Computed values

With r²SCAN, we obtain for intermetallic MgCdTaPd9 (space group I4/mmm) a crystal density of 11.41 g/cm^3, an average nearest-neighbour interatomic distance of 2.758 Å, an a of 5.571 Å, a c-axis length of 23.92 Å, an average distance between Mg and its 12 nearest neighbours of 2.820 Å and an average distance between Cd and its 12 nearest neighbours of 2.822 Å.

Calculations on intermetallic Ta3NbW5 (space group Imm2) with r²SCAN yield a crystal density of 17.18 g/cm^3, an average nearest-neighbour interatomic distance of 2.758 Å, an a of 3.213 Å, a unit-cell parameter b of 9.671 Å, a c-axis length of 9.675 Å and an average distance between Nb and its 14 nearest neighbours of 2.988 Å.

Calculations on intermetallic UNiPt4 (space group F-43m) with PBEsol yield a crystal density of 18.07 g/cm^3, an average nearest-neighbour interatomic distance of 2.738 Å, an a of 7.343 Å, an average distance between Pt and its 6 nearest neighbours of 2.596 Å and an average distance between Ni and its 6 nearest neighbours of 3.043 Å.

With rev-vdW-DF2, we obtain for MnNiS2Se2 (space group Cm) a crystal density of 5.319 g/cm^3, an average nearest-neighbour interatomic distance of 2.328 Å, an a of 11.80 Å, a unit-cell parameter b of 3.432 Å, a c-axis length of 5.987 Å and a cell angle beta (conventional cell) of 120.2 °.

With r²SCAN, we obtain for Sc6Cu4AlIn (space group I4/mmm) a crystal density of 5.019 g/cm^3, an average nearest-neighbour interatomic distance of 2.835 Å, an a of 4.639 Å, a c-axis length of 20.47 Å, an average distance between Al and its 14 nearest neighbours of 3.161 Å and an average distance between In and its 14 nearest neighbours of 3.162 Å.

Calculations on Ba3O16Pb5Si4 (space group Pm) with r²SCAN yield a crystal density of 6.714 g/cm^3, an average nearest-neighbour interatomic distance of 1.862 Å, an a of 7.523 Å, a unit-cell parameter b of 5.589 Å, a c-axis length of 10.69 Å and a cell angle beta (conventional cell) of 90.28 °.

Calculations on the barium lead sulfide BaPb4S5 (space group Immm) with HSE06 yield a crystal density of 6.737 g/cm^3, an average nearest-neighbour interatomic distance of 2.970 Å, an a of 4.271 Å, a unit-cell parameter b of 6.059 Å, a c-axis length of 21.46 Å and an average distance between S and its 6 nearest neighbours of 3.029 Å.

Calculations on the zirconium aluminum niobium carbide ZrAlNb2C3 (space group Cm) with r²SCAN yield a crystal density of 6.279 g/cm^3, an average nearest-neighbour interatomic distance of 2.155 Å, an a of 10.48 Å, a unit-cell parameter b of 3.200 Å, a c-axis length of 5.465 Å and a cell angle beta (conventional cell) of 101.2 °.

With PBEsol, we obtain for AsGe2Sb3Zn2 (space group C2) a crystal density of 5.584 g/cm^3, an average nearest-neighbour interatomic distance of 2.516 Å, an a of 13.26 Å, a unit-cell parameter b of 5.998 Å, a c-axis length of 5.979 Å and a cell angle beta (conventional cell) of 116.3 °.

Calculations on Zn3CdSn4As6Sb2 (space group P1) with r²SCAN yield a crystal density of 5.559 g/cm^3, an average nearest-neighbour interatomic distance of 2.544 Å, an a of 7.389 Å, a unit-cell parameter b of 7.398 Å, a c-axis length of 8.550 Å and an average distance between Cd and its 4 nearest neighbours of 2.664 Å.

With r²SCAN, we obtain for intermetallic NiInSn (space group F-43m) a crystal density of 8.287 g/cm^3, an average nearest-neighbour interatomic distance of 2.669 Å, an average distance between Sn and its 4 nearest neighbours of 2.669 Å and an average distance between In and its 4 nearest neighbours of 2.669 Å.

With HSE06, we obtain for Os4SSb4Te3 (space group P1) a crystal density of 10.89 g/cm^3, an average nearest-neighbour interatomic distance of 2.549 Å, an a of 6.443 Å, a unit-cell parameter b of 6.514 Å, a c-axis length of 6.576 Å and an average distance between Te and its 4 nearest neighbours of 2.637 Å.

Calculations on Hg2Mg7Se2Te8Zn (space group Cm) with PBEsol yield a crystal density of 4.769 g/cm^3, an average nearest-neighbour interatomic distance of 2.696 Å, an a of 36.48 Å, a unit-cell parameter b of 4.477 Å, a c-axis length of 7.760 Å and a cell angle beta (conventional cell) of 94.06 °.

With HSE06, we obtain for I2La2O8SbY3 (space group I4mm) a crystal density of 5.790 g/cm^3, an average nearest-neighbour interatomic distance of 2.369 Å, an a of 5.602 Å, a c-axis length of 19.16 Å, an average distance between Y and its 4 nearest neighbours of 2.200 Å and an average distance between Sb and its 4 nearest neighbours of 2.111 Å.

With HSE06, we obtain for Cu4Se5Si2Te (space group P1) a crystal density of 5.270 g/cm^3, an average nearest-neighbour interatomic distance of 2.343 Å, an a of 6.741 Å, a unit-cell parameter b of 6.827 Å, a c-axis length of 6.882 Å and an average distance between Se and its 4 nearest neighbours of 2.409 Å.

Calculations on intermetallic MnAg6Pt2 (space group Immm) with PBEsol yield a crystal density of 12.67 g/cm^3, an average nearest-neighbour interatomic distance of 2.737 Å, an a of 4.073 Å, a unit-cell parameter b of 8.294 Å, a c-axis length of 8.475 Å and an average distance between Pt and its 12 nearest neighbours of 2.828 Å.